Simulation summary

DFT-r2SCAN gives Sn on Ge's site next to interstitial H in zinc-blende SiGe (space group F-43m) (an ordered alloy, charge -1, C3v symmetry, local vibrational mode: the 3rd highest of 4, mostly of atoms other than the defect's H, degenerate) (remark: the cell may be too small) a fractional contribution to the mode kinetic energy from a Si neighbour 1.61 Å away from the H of the defect of 0.57, a normalised kinetic energy distribution (KED) weight of the Ge atom contributing more to the mode out of 2 nearby of 0.09 and a fractional contribution of a nearby germanium atom to the kinetic energy of the mode (lesser of 2 such contributions) of 0.07.

r2SCAN+rVV10 predicts that ZrO₂:Sr (Pca2₁, Sr on 6.25% of cation sites, 3.12% of O sites vacant for charge balance), dopants filling adjacent (010) cation planes in turn (stress-free conditions, Zr₃₀Sr₂O₆₂ computational cell, concerted polarization reversal of the whole cell via the tetragonal state) (remark: not checked against measurements; the tetragonal structure is distorted; the reversed state isn't stable) has an activation energy to reach the tetragonal phase of 37.3 meV per formula unit.

DFT-HSE06 gives TaGa₃ (space group I4/mmm, #139) (structure optimized with r2SCAN) a ρλ along the a axis at constant λ of 53.9 ×10⁻¹⁶ Ω m², a (ρ₀λ)_c, constant mean free path of 48.0 ×10⁻¹⁶ Ω m² and a ratio λ/⟨σ⟩ of mean free path to direction-averaged conductivity (constant λ) of 51.8 ×10⁻¹⁶ Ω m².

ωB97M-V//ωB97X-D3(BJ) gives the ion-pair process e⁻ + GaCl₂(NSi₂H₆)(g) → GaCl₂⁻(g) + NSi₂H₆⁺(g, rearranged) + e⁻ (remark: not checked against measurements) an Eth (thermochemical, 0 K) of 6.51 eV.